Calculated properties

## Ni7Au in Fm-3m
HSE06 results
remark: doubtful
formation energy: -0.10 eV per atom

## Au2RbCsCl2F4 in Cm
PBEsol results
formation energy: -1.52 eV per atom

## Zn2Zr3Sc2 in R3m
PBEsol results
formation energy: -0.17 eV per atom

## Rb3PSe4 in I-43m
PBEsol results
formation energy: -0.82 eV per atom

## BiAg2NaBr3Cl3 in P1
TM results
remark: doubtful: it includes the strain energy of another functional's geometry
formation energy: -0.93 eV per atom

## Ni2PtRuGe2 in P4mm
PET-OMat-S (machine-learned potential) results
formation energy: -0.25 eV per atom

## GaAl2InAsP3 in Pm
r²SCAN results
formation energy: -0.55 eV per atom

## Zn2CdBeS4 in I-42m
r²SCAN results
formation energy: -1.00 eV per atom

## Mn2Nb3Ta in Fmm2
HSE06 results
formation energy: 0.35 eV per atom

## AlB2-type chromium diboride
LDA results
remark: doubtful
formation energy: -0.38 eV per atom
measured: formation enthalpy -125.4 kJ/mol (298 K)

## NbSi3CGe3 in Amm2
PBEsol results
formation energy: 0.20 eV per atom

## Sc2Ru3Ni in R-3m
PBEsol results
formation energy: -0.40 eV per atom

## Ag4I3Br in I-42m
PBEsol results
formation energy: -0.36 eV per atom

## TiFeCoAl in F-43m
vdW-DF2 results
formation energy: -0.61 eV per atom

## AuAg2SF2 in C2/c
SevenNet-0 (machine-learned potential) results
remark: doubtful: it relaxed to a cell whose proportions differ from the given one's by over 8%
formation energy: -0.60 eV per atom

## Ni4RhNb in F-43m
PET-OMat-S (machine-learned potential) results
formation energy: -0.25 eV per atom

## Zn2CdMg2O5 in R3m
HSE06 results
formation energy: -1.85 eV per atom

## In2ZrY2 in Immm
AM05 results
remark: doubtful: it includes the strain energy of another functional's geometry
formation energy: -0.31 eV per atom

## zinc(II) selenide
RPA@r2SCAN results
formation energy: -0.90 eV per atom
measured: formation enthalpy -163 kJ/mol (298 K)

## Hf4SnO9 in C2
AM05 results
remark: doubtful: it includes the strain energy of another functional's geometry
formation energy: -3.06 eV per atom

## CuMg2Si2 in P4/mbm
r²SCAN results
formation energy: -0.03 eV per atom

## Pd2Ta5 in I4/mmm
SevenNet-0 (machine-learned potential) results
formation energy: -0.23 eV per atom

## Ca2AuAg in P4/mmm
r²SCAN results
formation energy: -0.55 eV per atom

## Al2InZn2 in I4/mmm
PET-MAD-S 1.6 (machine-learned potential) results
formation energy: 0.08 eV per atom